{"compound": "SrNbNO2", "space_group": "I4cm", "method": "SevenNet-l3i5+D3(BJ) (machine-learned potential)", "lowest optical phonon frequency at Γ (imaginary shown as negative) [1/cm]": 108.1}
{"compound": "CaLaRu2Sn2", "space_group": "P4mm", "system": "+4.5% biaxial strain in the (001) plane, other dimensions held", "method": "HSE06", "lowest optical phonon frequency at Γ (imaginary shown as negative) [1/cm]": 72.30}